## AsMnPV (space group #156), at p = 1.5 GPa
GGA-PBEsol results
density of states within about 0.2 eV of the Fermi level: 0.698 states/eV per atom
mean Fermi velocity: 2.281 10⁵ m/s
spin polarisation near the Fermi level: 1.17 %
largest spin moment on one atom: 1.778 μB